crystal; space group; case; functional; remark; result
wurtzite GaN; P63mc; Mn on Ga's site next to O on N's site, charge 0, spin 5/2, about Cs symmetry, nucleus: Ga with 4 N at 1.92 to 1.96 Å, 3.17 Å from the atom with the most spin, mean of 2 alike; DD-PBE0 on HSE06 geometries; -; "CQ(⁶⁹Ga) -9.16 MHz; net unpaired spin inside the atomic Voronoi polyhedron 0.008 electrons"
amorphous In-Ga-O with In:Ga = 1:2; -; O atom (bonded to 2 In and 1 Ga at 1.84 to 2.17 Å), defect-free, melt-quenched sample 7; LAK on r²SCAN geometries; "such values missed their lab check; a learned potential made the glass"; ¹⁷O quadrupolar coupling constant C_Q 3.80 MHz
(101) surface of α-cristobalite SiO2 with 4.9 Q³ silanols per nm²; -; "reaction O-InMe2* + OH → O-InMe(OH)* + Me (ligand's substitution by a radical; following O-H* + InMe3 → O-InMe2* + CH4; the grafted In is bonded to one O and one OH of the surface), simulation cell of area 1.63 nm²"; r²SCAN+rVV10; "an electron probably moves, or a bond changes, on adsorption; the surface has already gained unpaired spins"; ZPE correction to the pre-reaction adsorption energy 0.05 eV
an O vacancy with 2 Al in place of 2 Hf beside it near the interface of amorphous HfO2 on amorphous InGaZnO4; -; 0.0 Å into the amorphous HfO2 from interface 1; HSE06; "one site in one model; the defect moves or rebonds away from this site"; "total spin magnetization in charge state +1 1 Bohr magnetons; largest Hirshfeld atomic magnetic moment, on O, in charge state +1 0.65 Bohr magnetons"
HfO2:Sr (Pca2₁, 6.25% cation-site substitution, 3.12% of O sites vacant for charge balance); -; lattice-matched to the polar phase's (111) plane under +2% biaxial strain, own minimum-energy orientation, cation disorder from a single Hf30Sr2O62 SQS; r2SCAN; "not checked against measurements; the best-oriented polar phase is strongly distorted"; "shortest pseudocubic lattice parameter 5.083 Å; median of the three pseudocubic lattice parameters 5.150 Å; longest edge of the pseudocubic cell 5.271 Å"
single Ni interstitial in a-C:H with 36% H content; -; q = +1, EF = Eg/2 above the VBM, average of the lowest-energy sites of all cells; HSE06 on r²SCAN geometries; "not checked against measurements; the glass is a bond-switching model"; E_sol (ref. free Ni atom) -1.56 eV
the reaction SiCl2F2* → SiClF2* + Cl* on Si-terminated HfSi(210) (axes b < c < a); -; -; rev-vdW-DF2; "this method missed its lab check; DFT didn't follow the whole path"; "activation energy (Ea) relative to the adsorbed reactant state 0.35 eV; transition-state energy relative to the gas-phase reactant -0.20 eV"
Ru(0001), with a quarter layer of O in hcp hollows (2×2); -; "F atom (in C4F5; bonded to C; F-C 1.31 Å) of reacted hexafluorobutadiene (split into F (on Ru) and C4F5 (on O and Ru)), coverage 0.99 per nm²"; r²SCAN ΔSCF on r²SCAN+rVV10 geometries; "not checked against measurements; other products may be lower"; "EB(F 1s) plus adsorbate-free surface work function, minus EB of F bonded to C in gaseous C4F6 (F–C 1.31 Å) -2.87 eV; initial-state part of the F 1s shift (relative to F bonded to C in gaseous C4F6, F-C 1.31 Å, after adding the adsorbate-free surface's work function) -0.38 eV; final-state (screening) part of the F 1s shift (relative to F bonded to C in gaseous C4F6, F-C 1.31 Å, after adding the adsorbate-free surface's work function) -2.49 eV"